Relaxed structures from a DFT study of In on Al's site near the interface of Al2O3 on As-terminated In0.5Ga0.5As(001)

They can include metastable forms and reference structures, such as a clean host or a free molecule. Learned potentials proposed many of the starting structures, and made any amorphous part.

A periodic cell (Al57As56Ga24H4In25O81, charge -1, net moment 1 μB), relaxed in r2SCAN:
247
Lattice="11.849 0 0 0 11.7451 0 -0.5169 -0.4714 31.2563" pbc="T T T"
As 4.04 4.758 0.154
As 0.949 0.672 0.251
As 8.153 7.673 0.279
As 8.403 1.849 0.391
As 10.625 4.731 0.41
H 5.241 5.652 0.409
As 0.625 6.428 0.505
As 3.518 9.34 0.629
As 9.68 9.594 0.654
In 5.918 2.742 1.322
In 5.841 8.684 1.546
In 11.783 2.668 1.591
Ga 2.719 11.457 1.618
Ga 8.716 11.625 1.802
Ga 2.616 5.714 1.877
Ga 9.008 5.835 1.879
In 11.743 8.536 1.9
As 4.229 1.31 2.914
As 7.373 4.265 3.012
As 10.192 1.286 3.238
As 4.218 7.152 3.164
As 7.32 10.113 3.213
As 1.451 4.069 3.265
As 1.452 10.077 3.296
As 10.16 7.21 3.506
Ga 8.716 2.77 4.549
Ga 2.932 2.683 4.593
In 5.76 5.618 4.6
In 5.695 11.633 4.577
Ga 2.86 8.593 4.661
In 11.696 11.533 4.743
In 11.755 5.577 4.757
Ga 8.682 8.678 4.755
As 1.526 1.262 6.109
As 7.349 1.305 6.06
As 4.208 4.159 6.125
As 10.042 4.177 6.137
As 1.487 7.134 6.141
As 7.303 7.141 6.111
As 4.178 10.119 6.109
As 10.07 10.103 6.203
In 11.714 2.717 7.536
In 5.791 2.721 7.608
Ga 2.825 5.647 7.557
Ga 8.695 5.703 7.561
In 5.751 8.636 7.583
In 11.698 8.589 7.6
Ga 2.824 11.544 7.6
Ga 8.698 11.602 7.568
As 10.093 1.285 9.023
As 1.432 4.213 9.022
As 4.157 7.13 9.025
As 7.35 10.122 9.042
As 4.18 1.26 9.083
As 7.348 4.25 9.06
As 10.052 7.15 9.057
As 1.441 10.084 9.06
Ga 2.792 2.753 10.483
Ga 8.747 2.779 10.457
In 11.632 5.637 10.485
In 5.715 5.688 10.535
Ga 2.79 8.57 10.486
Ga 8.704 8.662 10.51
In -0.17 11.565 10.501
In 5.783 11.555 10.562
As 1.372 7.112 11.926
As 4.184 10.011 11.945
As 1.39 1.35 11.953
As 7.386 1.374 11.955
As 4.131 4.186 12.008
As 10.085 4.155 12.005
As 7.313 7.183 11.97
As 10.08 10.13 11.988
Ga 2.8 -0.189 13.25
Ga 8.657 5.653 13.35
Ga 8.785 -0.024 13.411
Ga 2.648 5.598 13.402
In -0.178 8.603 13.41
In 5.806 2.787 13.499
In 5.749 8.603 13.541
In -0.167 2.75 13.573
As 4.141 1.214 14.748
As 1.391 10.226 14.724
As 3.965 7.053 14.828
As 10.005 7.075 14.787
As 7.42 10.283 14.803
As 7.332 4.351 15.013
As 10.114 1.315 15.122
As 1.384 4.205 15.115
Ga 2.806 8.817 16.131
Ga 8.87 8.796 16.134
In 5.639 -0.214 16.335
Ga 2.77 2.456 16.385
In 5.433 5.584 16.45
Ga 8.697 2.89 16.485
In 11.518 5.745 16.467
In -0.093 11.482 16.557
As 6.52 7.94 17.059
As 0.73 7.963 17.438
As 4.524 3.481 17.738
As 4.594 9.543 17.694
H 8.408 0.306 17.79
As 2.106 0.511 17.758
As 7.3 1.343 17.81
As 10.608 9.445 17.84
As 9.98 4.493 18.238
H 1.067 7.71 18.894
Al 2.999 4.002 19.427
In 6.882 7.925 19.513
O 9.663 -0.173 19.747
O 1.402 4.725 19.755
O 6.889 5.721 19.828
O 0.012 2.018 19.942
Al -0.163 3.799 19.871
Al 1.573 1.09 20.042
Al 8.654 5.69 20.014
O 6.936 9.892 20.083
Al 7.464 1.827 20.247
O 4.585 0.423 20.331
O 8.975 7.432 20.337
Al 10.424 1.131 20.516
O 9.137 2.407 20.545
O 2.749 2.51 20.524
Al 8.377 10.791 20.541
O 3.817 5.19 20.556
O 6.081 2.855 20.741
Al 4.476 2.036 20.774
Al 5.711 10.977 20.783
Al 5.486 5.77 20.894
Al 2.134 5.892 21.045
O 7.214 0.294 21.118
O 5.385 7.516 21.111
O 1.144 -0.059 21.277
O 2.618 7.576 21.409
O 11.159 3.897 21.608
O 0.376 6.443 21.601
Al 9.872 8.261 21.639
O 8.755 4.995 21.669
O -0.296 8.955 21.829
O 9.129 9.899 21.872
Al 4.135 8.365 22.026
Al 9.334 3.362 22.064
O 4.762 10.096 22.059
O 10.509 0.82 22.288
O 6.228 5.177 22.447
Al 1.079 7.915 22.379
Al 0.645 10.465 22.368
O 4.367 2.733 22.499
Al 6.16 3.382 22.494
O 1.985 4.84 22.524
Al 0.171 5.051 22.637
O 7.786 2.616 22.692
Al 2.723 3.313 22.88
Al 7.905 5.949 22.955
O 9.269 7.227 22.996
O 1.937 9.465 23.03
Al 9.702 10.861 23.25
O 1.244 2.502 23.349
Al 11.416 1.91 23.353
Al 4.776 11.029 23.629
O 10.101 3.058 23.713
O 4.085 7.767 23.736
O 5.869 0.803 23.767
O 11.389 10.764 23.818
O 8.471 0.092 24.045
Al 7.448 1.539 24.06
O 1.215 7.371 24.08
O 3.523 0.574 24.158
O 7.075 7.139 24.221
O 6.087 3.19 24.333
O 11.423 5.237 24.322
O 8.287 4.909 24.434
O 6.13 10.083 24.41
Al 4.634 1.984 24.506
O 9.036 9.508 24.536
Al 8.783 7.784 24.623
Al 2.568 8.625 24.57
O 3.235 3.358 24.674
Al 5.387 7.225 24.791
Al 9.945 4.354 24.935
O 3.754 10.018 24.87
O -0.033 1.421 25.014
Al 7.707 10.524 25.01
Al 6.668 4.631 25.167
Al 1.491 2.42 25.253
O 5.122 5.522 25.312
Al 0.795 6.161 25.308
Al -0.158 -0.26 25.405
Al 3.002 -0.254 25.702
O 7.834 1.675 25.885
Al 3.594 4.683 25.861
O 2.447 5.948 25.926
O 1.338 10.781 25.938
O 9.535 7.033 25.964
Al 5.313 9.891 26.024
O 2.44 1.345 26.311
O 4.931 2.027 26.324
O 0.935 3.72 26.252
O 5.322 8.133 26.316
O 2.218 8.484 26.327
O 10.293 0.081 26.486
O 9.829 3.49 26.469
Al 9.489 1.701 26.63
O 7.098 10.292 26.635
O 6.81 4.092 26.809
Al 6.532 2.333 26.921
O 0.267 6.778 26.877
O 4.406 11.162 26.892
Al 10.561 7.598 27.247
O 11.124 9.297 27.262
Al 1.119 9.6 27.353
O 3.438 3.91 27.485
Al 2.109 7.024 27.481
Al 3.453 2.091 27.575
Al 1.087 3.714 27.988
Al 5.195 7.658 28.047
Al 10.604 10.864 28.001
O 3.809 6.583 28.217
Al 9.67 3.738 28.343
Al 7.67 10.059 28.304
O 9.34 1.968 28.386
Al 6.734 4.889 28.384
O 6.577 6.625 28.423
O 8.385 8.502 28.403
O 0.447 11.175 28.37
O 6.855 2.098 28.622
O 1.808 2.173 28.638
O 11.334 4.146 28.692
O 1.633 5.389 28.671
O 1.746 8.488 28.668
O 9.035 11.145 28.728
Al 4.73 11.269 28.664
O 8.447 4.955 28.782
O 10.331 6.798 28.835
O 4.693 9.2 28.769
O 4.41 1.378 28.905
Al 3.58 4.981 29.009
O 6.521 11.221 29.042
Al 8.428 6.892 29.115
O 5.357 4.189 29.203
O 2.954 11.065 29.184
Al 8.003 0.834 29.302
Al 1.529 0.489 29.373
Al -0.108 5.774 29.364
Al 3.051 9.302 29.587
Al 5.508 2.464 29.805
H 9.556 9.379 30.481

A periodic cell (Al57As56Ga24H4In25O81), relaxed in r2SCAN:
247
Lattice="11.849 0 0 0 11.7451 0 -0.5169 -0.4714 31.2563" pbc="T T T"
As 0.923 0.72 0.239
As 7.963 2.099 0.239
As 4.142 4.71 0.207
As 8.117 7.732 0.269
As 10.637 4.806 0.4
H 5.25 5.73 0.423
As 0.658 6.476 0.5
As 3.476 9.34 0.643
As 9.606 9.689 0.645
In 11.802 2.74 1.572
In 5.799 8.71 1.56
Ga 2.651 11.45 1.609
Ga 8.531 -0.003 1.737
In 5.728 2.919 1.671
Ga 2.621 5.699 1.902
Ga 9.006 5.911 1.859
In 11.695 8.585 1.884
As 4.118 1.279 3.001
As 10.089 1.363 3.112
As 7.39 4.388 3.108
As 4.192 7.169 3.179
As 7.268 10.155 3.209
As 1.429 4.09 3.297
As 1.399 10.104 3.299
As 10.144 7.255 3.509
Ga 8.693 2.802 4.572
In 5.663 11.638 4.633
Ga 2.862 2.688 4.663
In 5.721 5.685 4.681
Ga 2.813 8.611 4.667
In 11.592 11.584 4.66
In 11.727 5.614 4.771
Ga 8.663 8.715 4.758
As 1.443 1.246 6.108
As 7.336 1.323 6.072
As 4.19 4.156 6.15
As 10.037 4.187 6.15
As 7.312 7.175 6.146
As 4.134 10.119 6.131
As 1.47 7.147 6.158
As 10.058 10.133 6.192
In 5.782 2.728 7.64
In 11.696 2.724 7.569
Ga 2.816 5.654 7.574
Ga 8.693 5.7 7.598
In 5.732 8.649 7.599
In 11.682 8.61 7.61
Ga 2.77 11.544 7.622
Ga 8.685 11.606 7.577
As 10.091 1.266 9.031
As 1.436 4.212 9.027
As 4.172 7.115 9.029
As 7.348 10.113 9.038
As 4.162 1.257 9.092
As 7.355 4.231 9.095
As 10.067 7.146 9.08
As 1.426 10.069 9.1
Ga 8.759 2.734 10.487
Ga 2.796 2.77 10.508
In 11.665 5.63 10.516
Ga 2.82 8.55 10.498
Ga 8.685 8.642 10.522
In 11.652 11.547 10.542
In 5.727 5.685 10.563
In 5.774 11.528 10.557
As 1.406 1.331 11.947
As 1.462 7.062 11.949
As 7.414 1.282 11.962
As 10.113 4.123 11.999
As 4.15 4.197 12.047
As 7.326 7.162 12.006
As 4.215 9.977 11.963
As 10.039 10.098 12.013
Ga 2.823 11.54 13.235
In -0.165 8.543 13.322
In 5.84 2.733 13.439
Ga 8.69 5.607 13.359
Ga 8.735 -0.119 13.52
Ga 2.746 5.628 13.535
In -0.14 2.72 13.573
In 5.775 8.582 13.595
As 1.368 10.181 14.622
As 4.237 1.135 14.716
As 10.136 6.991 14.73
As 7.373 4.226 14.942
As 4.054 7.126 15.02
As 7.413 10.149 14.982
As 10.137 1.284 15.126
As 1.438 4.13 15.136
Ga 8.979 8.625 16.156
Ga 2.695 8.875 16.174
Ga 2.943 2.435 16.316
In -0.13 11.336 16.446
In 5.64 11.483 16.446
Ga 8.745 2.86 16.52
In 5.633 5.564 16.451
In 11.53 5.623 16.492
As 7.583 7.053 17.384
As 0.73 7.871 17.423
H 8.41 0.288 17.815
As 2.071 0.469 17.768
As 7.31 1.331 17.836
As 4.549 3.513 17.771
As 10.667 9.387 17.846
As 3.737 10.314 17.883
As 9.961 4.417 18.228
H 1.156 7.694 18.866
In 6.251 8.069 19.23
Al 2.98 4.044 19.428
O 9.628 -0.243 19.748
Al -0.18 3.735 19.845
O 1.357 4.716 19.751
Al 8.504 5.914 19.849
O 0.034 1.937 19.916
O 6.726 5.897 19.943
O 6.812 9.896 20.017
Al 1.621 1.063 20.102
O 4.567 0.467 20.332
Al 7.465 1.798 20.289
O 9.175 7.457 20.298
Al 10.411 1.062 20.499
O 9.154 2.352 20.537
O 2.737 2.517 20.474
Al 8.327 10.692 20.513
O 3.748 5.216 20.59
O 6.087 2.857 20.74
Al 4.472 2.086 20.75
Al 5.675 11.015 20.815
Al 5.366 5.899 20.997
O 7.213 0.248 21.138
Al 2.047 5.889 21.053
O 5.135 7.647 21.071
O 1.24 -0.086 21.325
O 2.5 7.569 21.413
O 8.679 5.018 21.533
O 11.141 3.868 21.574
Al 9.905 8.234 21.634
O 0.296 6.432 21.653
O -0.284 8.981 21.878
O 9.105 9.857 21.868
Al 9.311 3.42 21.981
Al 3.925 8.487 22.068
O 4.699 10.166 22.084
O 10.552 0.747 22.272
Al 1.021 7.885 22.428
Al 0.692 10.451 22.398
O 4.337 2.766 22.483
Al 6.147 3.426 22.474
O 1.927 4.831 22.533
O 6.17 5.233 22.494
O 7.773 2.639 22.643
Al 0.117 5.016 22.644
Al 2.698 3.329 22.905
Al 7.92 5.96 22.869
O 9.272 7.207 23
O 2.016 9.432 23.014
Al 9.737 10.825 23.211
Al 11.395 1.893 23.337
O 1.234 2.475 23.359
Al 4.775 11.06 23.647
O 5.877 0.83 23.741
O 10.085 3.057 23.655
O 4.042 7.784 23.75
O 11.422 10.743 23.837
O 8.492 0.054 23.999
Al 7.492 1.509 23.973
O 1.164 7.413 24.148
O 3.529 0.592 24.177
O 6.065 3.237 24.315
O 11.419 5.215 24.343
O 7.065 7.112 24.252
O 8.296 4.915 24.358
O 6.129 10.101 24.411
Al 4.638 2.012 24.472
O 9.055 9.474 24.539
Al 8.789 7.748 24.627
Al 2.566 8.627 24.614
O 3.214 3.367 24.679
Al 5.366 7.256 24.783
Al 9.919 4.341 24.894
O 3.756 10.031 24.895
O -0.078 1.431 25.028
Al 7.73 10.5 24.984
Al 6.65 4.727 25.075
Al 1.477 2.41 25.267
O 5.077 5.56 25.301
Al 0.763 6.162 25.348
Al -0.155 -0.265 25.411
Al 3.011 -0.244 25.72
O 7.896 1.711 25.777
Al 3.585 4.691 25.856
O 1.345 10.776 25.949
O 2.421 5.942 25.957
O 9.556 7.015 25.977
Al 5.327 9.909 26.029
O 2.436 1.344 26.335
O 4.936 2.025 26.287
O 0.946 3.7 26.288
O 5.319 8.151 26.327
O 9.841 3.499 26.442
O 2.235 8.48 26.368
O 10.295 0.059 26.495
Al 9.527 1.703 26.581
O 7.126 10.3 26.623
Al 6.565 2.395 26.741
O 6.816 4.159 26.725
O 4.419 11.171 26.913
O 0.268 6.759 26.95
Al 10.548 7.604 27.276
O 11.138 9.294 27.295
Al 1.128 9.595 27.374
O 3.497 3.902 27.48
Al 2.123 7.016 27.509
Al 3.501 2.082 27.569
Al 1.097 3.69 28.017
Al 10.624 10.87 28.014
Al 5.199 7.66 28.051
Al 9.686 3.741 28.294
Al 6.755 4.894 28.326
O 3.829 6.563 28.255
Al 7.699 10.05 28.286
O 9.382 1.962 28.357
O 6.904 2.066 28.409
O 6.588 6.628 28.425
O 8.423 8.495 28.383
O 0.469 11.177 28.386
O 1.856 2.174 28.668
O 11.34 4.143 28.698
O 1.676 5.339 28.72
O 1.758 8.483 28.698
Al 4.755 11.264 28.677
O 8.458 4.945 28.756
O 4.703 9.195 28.797
O 9.053 11.148 28.754
O 4.459 1.382 28.929
O 10.326 6.795 28.866
Al 3.621 4.932 28.999
O 6.549 11.208 29.032
Al 8.432 6.887 29.11
Al 8.003 0.848 29.199
O 5.434 4.144 29.212
O 2.979 11.075 29.215
Al -0.095 5.776 29.345
Al 1.554 0.495 29.377
Al 3.061 9.308 29.603
Al 5.688 2.404 29.697
H 9.519 9.412 30.473

A periodic cell (Al57As56Ga24H4In25O81, charge -2), relaxed in r2SCAN:
247
Lattice="11.849 0 0 0 11.7451 0 -0.5169 -0.4714 31.2563" pbc="T T T"
As 0.938 0.748 0.243
As 7.953 2.154 0.171
As 4.154 4.735 0.182
As 8.126 7.749 0.27
As 10.641 4.824 0.384
H 5.254 5.764 0.392
As 0.66 6.495 0.469
As 3.48 9.365 0.641
As 9.617 9.711 0.637
In 11.808 2.765 1.571
In 5.743 2.946 1.635
In 5.804 8.728 1.562
Ga 2.663 11.476 1.616
Ga 8.535 0.03 1.705
Ga 2.628 5.72 1.876
Ga 9.017 5.926 1.858
In 11.71 8.597 1.875
As 4.141 1.304 2.997
As 10.088 1.384 3.103
As 7.397 4.401 3.105
As 4.198 7.18 3.175
As 7.283 10.181 3.198
As 1.443 4.115 3.289
As 1.407 10.12 3.303
As 10.16 7.27 3.506
Ga 8.697 2.814 4.581
In 5.676 11.652 4.639
Ga 2.874 2.708 4.662
In 5.729 5.698 4.687
Ga 2.824 8.622 4.676
In 11.593 11.601 4.663
In 11.74 5.628 4.782
Ga 8.675 8.73 4.76
As 1.451 1.265 6.107
As 7.349 1.332 6.085
As 7.326 7.186 6.149
As 4.154 10.123 6.139
As 4.202 4.165 6.158
As 10.053 4.193 6.156
As 1.486 7.156 6.172
As 10.069 10.142 6.2
In 11.709 2.734 7.599
Ga 2.83 5.659 7.602
Ga 8.707 5.704 7.614
In 11.697 8.619 7.635
In 5.753 8.654 7.628
Ga 2.779 11.552 7.626
Ga 8.697 11.608 7.604
In 5.789 2.731 7.663
As 4.173 1.247 9.102
As 10.106 1.265 9.054
As 1.453 4.214 9.06
As 7.369 4.235 9.106
As 4.192 7.115 9.053
As 10.087 7.143 9.095
As 1.442 10.086 9.111
As 7.371 10.113 9.069
Ga 2.809 2.747 10.547
Ga 8.763 2.731 10.521
Ga 2.844 8.571 10.524
In -0.162 5.643 10.566
In 5.738 5.669 10.604
Ga 8.718 8.635 10.567
In 5.781 11.522 10.595
In 11.667 11.548 10.589
As 1.432 1.308 12.002
As 7.415 1.276 11.989
As 10.13 4.115 12.015
As 1.492 7.098 11.967
As 7.34 7.158 12.025
As 4.233 9.973 12.009
As 4.178 4.152 12.072
As 10.077 10.082 12.061
Ga 2.851 11.522 13.337
Ga 8.707 5.6 13.387
In -0.077 8.589 13.425
In 5.829 2.667 13.535
Ga 2.781 5.632 13.523
Ga 8.725 -0.148 13.557
In -0.137 2.703 13.62
In 5.8 8.568 13.655
As 10.145 7.022 14.719
As 1.458 10.179 14.795
As 4.189 1.138 14.857
As 7.393 4.204 14.959
As 4.12 7.04 15.042
As 7.394 10.153 15.048
As 10.135 1.231 15.124
As 1.433 4.213 15.089
Ga 8.983 8.604 16.196
Ga 2.784 8.735 16.289
Ga 2.816 2.553 16.384
Ga 8.765 2.81 16.513
In 11.492 5.618 16.483
In 5.768 5.57 16.57
In -0.066 11.441 16.593
In 5.527 11.381 16.594
As 7.685 7.068 17.539
As 0.728 7.824 17.453
H 8.375 0.235 17.807
As 2.035 0.719 17.764
As 7.287 1.292 17.826
As 4.55 3.503 17.795
As 10.703 9.389 17.854
As 3.92 9.887 18.119
As 9.978 4.346 18.197
In 5.875 8.301 18.825
H 1.118 7.615 18.901
Al 2.983 4.044 19.447
O 9.613 -0.296 19.734
Al 8.462 5.917 19.732
Al -0.178 3.727 19.832
O 1.364 4.713 19.756
O 6.728 5.639 19.826
O 6.792 9.88 19.937
O -0.006 1.941 20.025
Al 1.585 1.094 20.107
O 4.548 0.468 20.349
Al 7.466 1.757 20.27
O 9.255 7.363 20.3
Al 10.392 1.007 20.492
O 9.153 2.299 20.525
Al 8.292 10.638 20.472
O 3.765 5.226 20.588
Al 4.505 2.093 20.741
O 2.721 2.566 20.683
O 6.119 2.833 20.743
Al 5.658 10.981 20.756
Al 5.439 5.889 20.893
O 7.201 0.211 21.128
Al 2.082 5.909 21.059
O 5.235 7.607 21.052
O 1.203 -0.093 21.31
O 8.719 4.959 21.444
O 2.536 7.596 21.438
O 11.14 3.896 21.556
O 0.337 6.449 21.645
Al 9.872 8.213 21.623
Al 9.334 3.388 21.94
O -0.324 8.97 21.884
O 9.06 9.825 21.857
Al 4.041 8.421 22.025
O 4.705 10.143 22.064
O 10.522 0.669 22.267
Al 1.027 7.91 22.426
Al 0.631 10.458 22.389
O 4.406 2.754 22.505
Al 6.189 3.432 22.469
O 1.943 4.812 22.511
O 6.234 5.244 22.469
O 7.796 2.616 22.639
Al 0.146 5.018 22.611
Al 2.679 3.241 22.683
Al 7.987 5.864 22.748
O 9.151 7.214 22.993
O 1.922 9.468 23.061
Al 9.702 10.799 23.188
Al 11.406 1.838 23.286
O 1.226 2.437 23.273
O 10.11 3 23.616
Al 4.766 11.068 23.613
O 5.884 0.833 23.769
O 4.031 7.812 23.751
O 11.367 10.713 23.857
O 8.476 0.012 24.014
Al 7.507 1.489 23.956
O 3.526 0.609 24.138
O 1.163 7.395 24.143
O 6.098 3.298 24.326
O 8.361 4.891 24.265
O 11.42 5.21 24.307
Al 4.631 2.063 24.405
O 6.096 10.073 24.395
O 6.997 6.928 24.498
O 3.161 3.348 24.603
Al 2.535 8.654 24.586
O 8.982 9.399 24.551
Al 8.712 7.669 24.66
Al 9.942 4.299 24.827
Al 5.271 7.239 24.845
O 3.731 10.056 24.882
O -0.047 1.426 24.986
Al 6.663 4.911 24.977
Al 7.694 10.461 24.971
Al 1.506 2.435 25.176
O 4.98 5.542 25.282
Al 0.755 6.144 25.334
Al -0.163 -0.253 25.392
Al 2.994 -0.212 25.68
O 7.911 1.745 25.741
Al 3.52 4.658 25.79
O 2.407 5.954 25.965
O 9.547 6.996 25.999
Al 5.282 9.928 26.01
O 1.332 10.804 25.956
O 4.917 2.09 26.245
O 0.95 3.718 26.227
O 2.424 1.369 26.299
O 2.21 8.502 26.349
O 9.858 3.509 26.403
O 5.242 8.18 26.355
O 10.3 0.089 26.484
Al 9.523 1.724 26.55
Al 6.561 2.522 26.604
O 6.848 4.282 26.641
O 7.081 10.304 26.614
O 4.391 11.202 26.898
O 0.264 6.759 26.95
Al 10.556 7.614 27.258
O 11.126 9.309 27.282
Al 1.118 9.618 27.358
Al 3.501 2.098 27.515
O 3.442 3.912 27.454
Al 2.125 7.042 27.482
Al 1.104 3.705 27.962
Al 10.606 10.889 27.994
Al 5.181 7.697 28.073
Al 9.679 3.78 28.237
O 9.371 2 28.328
O 6.888 2.134 28.293
Al 6.754 4.946 28.262
O 3.814 6.599 28.269
Al 7.671 10.091 28.272
O 6.58 6.675 28.431
O 8.396 8.543 28.411
O 0.445 11.188 28.396
O 1.828 2.184 28.638
O 11.336 4.171 28.647
O 8.454 4.98 28.728
O 1.673 5.348 28.706
O 1.756 8.514 28.686
O 9.029 11.192 28.717
Al 4.737 11.305 28.654
O 4.698 9.238 28.817
O 4.446 1.419 28.895
O 10.321 6.831 28.861
Al 3.607 4.951 28.958
O 6.532 11.27 29.003
Al 7.977 0.912 29.114
O 5.423 4.189 29.144
Al 8.426 6.92 29.097
O 2.968 11.111 29.214
Al -0.091 5.798 29.296
Al 1.537 0.522 29.356
Al 5.698 2.449 29.601
Al 3.049 9.345 29.599
H 9.528 9.424 30.462

A periodic cell (Al57As56Ga24H4In25O81), relaxed in r2SCAN:
247
Lattice="11.849 0 0 0 11.7451 0 -0.5169 -0.4714 31.2563" pbc="T T T"
As 0.906 0.729 0.221
As 4.132 4.713 0.212
As 7.96 2.088 0.255
As 8.102 7.739 0.256
As 10.623 4.818 0.4
H 5.24 5.731 0.43
As 0.646 6.487 0.504
As 3.449 9.343 0.64
As 9.587 9.697 0.642
In 11.781 2.744 1.565
In 5.773 8.714 1.558
Ga 2.625 11.458 1.602
Ga 8.511 0 1.745
In 5.707 2.924 1.68
Ga 2.603 5.706 1.902
Ga 8.982 5.926 1.853
In 11.67 8.596 1.885
As 4.085 1.291 2.997
As 10.067 1.375 3.11
As 7.365 4.405 3.102
As 4.163 7.181 3.177
As 7.236 10.168 3.201
As 1.399 4.102 3.29
As 1.37 10.121 3.295
As 10.112 7.27 3.506
Ga 8.665 2.819 4.565
In 5.63 11.652 4.628
Ga 2.829 2.706 4.661
In 5.69 5.699 4.679
Ga 2.78 8.628 4.663
In 11.563 11.6 4.661
In 11.696 5.627 4.765
Ga 8.627 8.736 4.753
As 1.403 1.273 6.104
As 7.296 1.349 6.061
As 4.148 4.182 6.145
As 9.997 4.213 6.141
As 1.429 7.171 6.148
As 7.261 7.211 6.137
As 4.095 10.142 6.123
As 10.013 10.159 6.187
Ga 8.637 -0.11 7.574
In 5.741 2.753 7.633
In 11.652 2.752 7.564
Ga 2.771 5.683 7.571
Ga 8.643 5.735 7.576
In 11.636 8.634 7.601
In 5.682 8.681 7.607
Ga 2.732 11.571 7.61
As 10.036 1.304 9.024
As 1.384 4.247 9.022
As 4.112 7.151 9.031
As 7.29 10.157 9.042
As 4.115 1.288 9.08
As 7.303 4.279 9.073
As 10.004 7.181 9.06
As 1.38 10.103 9.076
Ga 2.75 2.803 10.495
Ga 8.703 2.792 10.466
In 11.591 5.664 10.495
Ga 2.747 8.587 10.497
Ga 8.627 8.678 10.514
In 11.611 11.581 10.517
In 5.676 5.723 10.557
In 5.719 11.578 10.57
As 1.347 1.375 11.927
As 1.348 7.119 11.934
As 7.343 1.382 11.951
As 4.088 4.24 12.032
As 10.05 4.165 11.999
As 7.264 7.204 12.005
As 4.143 10.018 11.952
As 9.992 10.145 11.98
Ga 2.749 -0.163 13.223
Ga 8.698 -0.033 13.444
Ga 8.625 5.649 13.359
In 11.575 8.582 13.354
In 5.778 2.817 13.478
Ga 2.649 5.674 13.475
In -0.188 2.762 13.563
In 5.697 8.628 13.596
As 1.292 10.219 14.617
As 4.183 1.164 14.692
As 10.018 7.029 14.78
As 7.417 10.233 14.88
As 7.321 4.318 15.002
As 3.95 7.115 14.964
As 10.094 1.322 15.109
As 1.394 4.17 15.118
Ga 2.669 8.915 16.132
Ga 8.823 8.606 16.233
Ga 2.885 2.45 16.289
In 5.604 11.451 16.381
Ga 8.682 2.868 16.493
In 5.559 5.627 16.527
In 11.517 5.691 16.467
In -0.202 11.359 16.456
As 6.533 8.003 17.006
As 0.691 7.923 17.421
As 2.025 0.489 17.734
As 4.549 3.48 17.73
H 8.402 0.284 17.782
As 7.29 1.317 17.812
As 10.587 9.389 17.857
As 3.697 10.356 17.851
As 9.991 4.451 18.237
H 1.106 7.705 18.863
Al 3.024 4.007 19.413
In 6.872 7.93 19.443
O 9.675 -0.19 19.74
O 1.422 4.713 19.752
O 6.898 5.716 19.819
O 0.065 1.977 19.901
Al -0.133 3.769 19.861
Al 8.662 5.689 19.987
Al 1.632 1.06 20.078
O 6.918 9.899 20.061
Al 7.495 1.815 20.241
O 8.995 7.42 20.319
O 4.59 0.43 20.369
Al 10.456 1.107 20.498
O 9.175 2.386 20.536
O 2.773 2.495 20.484
Al 8.381 10.772 20.523
O 3.839 5.181 20.553
O 6.114 2.853 20.738
Al 4.504 2.054 20.762
Al 5.725 10.985 20.801
Al 5.506 5.778 20.889
Al 2.152 5.879 21.046
O 7.239 0.287 21.126
O 5.392 7.521 21.096
O 1.202 -0.085 21.296
O 2.631 7.559 21.42
O 11.201 3.858 21.602
O 8.789 4.98 21.641
O 0.392 6.423 21.614
Al 9.895 8.24 21.615
O -0.273 8.938 21.838
O 9.144 9.872 21.85
Al 9.37 3.35 22.045
Al 4.148 8.358 22.025
O 4.777 10.088 22.066
O 10.561 0.797 22.271
O 6.261 5.178 22.443
Al 1.096 7.891 22.396
Al 0.678 10.44 22.373
O 4.384 2.736 22.493
Al 6.189 3.382 22.486
O 2.009 4.825 22.526
Al 0.197 5.024 22.64
O 7.815 2.612 22.674
Al 2.749 3.311 22.906
Al 7.945 5.935 22.924
O 9.294 7.209 22.982
O 1.963 9.441 23.044
Al 9.739 10.814 23.228
Al 11.447 1.89 23.349
O 1.278 2.479 23.363
Al 4.8 11.016 23.629
O 5.903 0.794 23.75
O 10.131 3.038 23.702
O 4.111 7.763 23.74
O 11.419 10.745 23.818
O 8.503 0.042 24.009
Al 7.505 1.494 24.003
O 1.24 7.351 24.103
O 3.554 0.56 24.163
O 7.107 7.102 24.246
O 6.104 3.199 24.327
O -0.385 5.207 24.333
O 8.329 4.897 24.404
O 6.155 10.065 24.41
Al 4.666 1.973 24.48
O 9.074 9.469 24.53
Al 8.826 7.744 24.621
Al 2.598 8.609 24.577
O 3.26 3.343 24.685
Al 5.412 7.228 24.795
Al 9.972 4.337 24.922
O 3.784 10.005 24.882
O -0.018 1.407 25.024
Al 7.744 10.486 24.991
Al 6.693 4.67 25.118
Al 1.521 2.394 25.269
O 5.132 5.528 25.301
Al 0.821 6.141 25.331
Al -0.129 -0.282 25.401
Al 3.034 -0.271 25.708
O 7.916 1.685 25.804
Al 3.632 4.666 25.863
O 1.367 10.758 25.939
O 2.472 5.919 25.957
O 9.597 6.998 25.957
Al 5.345 9.882 26.026
O 2.473 1.321 26.33
O 4.965 1.989 26.295
O 0.978 3.685 26.286
O 5.348 8.125 26.334
O 2.255 8.458 26.336
O 10.324 0.051 26.49
O 9.872 3.483 26.465
Al 9.548 1.69 26.603
O 7.143 10.284 26.625
Al 6.585 2.35 26.776
O 6.835 4.114 26.762
O 0.306 6.74 26.924
O 4.435 11.138 26.912
Al 10.59 7.578 27.26
O 11.16 9.274 27.275
Al 1.153 9.573 27.351
O 3.533 3.879 27.485
Al 2.156 7.001 27.495
Al 3.524 2.059 27.575
Al 1.118 3.673 28.017
Al 10.647 10.848 28.006
Al 5.223 7.639 28.062
Al 9.71 3.723 28.321
O 3.853 6.543 28.257
Al 7.719 10.031 28.287
O 9.402 1.944 28.378
O 6.924 2.037 28.441
Al 6.774 4.867 28.357
O 6.608 6.602 28.428
O 8.438 8.475 28.374
O 0.492 11.151 28.376
O 1.877 2.155 28.659
O 11.367 4.122 28.71
O 1.697 5.321 28.717
O 1.784 8.465 28.674
O 9.075 11.129 28.746
Al 4.773 11.238 28.678
O 8.481 4.931 28.767
O 10.355 6.776 28.848
O 4.718 9.175 28.803
O 4.48 1.357 28.932
Al 3.637 4.915 29.005
O 6.569 11.182 29.039
Al 8.456 6.872 29.108
Al 8.025 0.822 29.225
O 5.451 4.12 29.238
O 2.995 11.058 29.212
Al 1.568 0.475 29.371
Al -0.071 5.757 29.355
Al 3.071 9.292 29.6
Al 5.7 2.377 29.721
H 9.505 9.424 30.472
